Simulation summary

## YScN2 (P4/mmm, no. 123), +1.6% [110] uniaxial strain
PET-MAD-S 1.6 (machine-learned potential) results
lowest zone-center optical phonon frequency (negative if imaginary): -69.97 cm⁻¹

## ordered Al0.25Sc0.75N (Pmmm, no. 47)
PET-OMat-S (machine-learned potential) results
lowest zone-center optical phonon frequency (negative if imaginary): -26.46 cm⁻¹